{"formula": "K6Na3AlSb4", "sg": "P63/mmc", "xc": "r2SCAN+rVV10", "hole effective mass in the ab plane [m₀]": 12, "hole effective mass along the c axis [m₀]": 0.35}
{"formula": "monoclinic Ba1 S4 W1", "sg": "P21/c, monoclinic", "xc": "r2SCAN+rVV10 shifted to the HSE06 gap", "static index of refraction (electronic only)": 2.47, "ε_inf": 6.11, "refractive index at 589 nm": 2.75, "long-wavelength birefringence": 0.109, "birefringence at 589 nm": 0.208, "threshold energy for direct absorption of 1 per micrometer [eV]": 2.57}